Computed values

Calculations on Si on Al's site next to a vacancy of N in wurtzite AlN in P63mc (charge +1, spin 1/2, about Cs symmetry, nucleus: Al with 4 N at 1.87 to 1.92 Å, 3.09 Å from the atom with the most spin, mean of 2 alike) with PBEsol on HSE06 geometries (remark: the isotropic part lacks core polarization) yield an isotropic ²⁷Al hyperfine coupling a of 13.3 MHz and an axial ²⁷Al hyperfine coupling b (A∥ = a + 2b) of 1.11 MHz.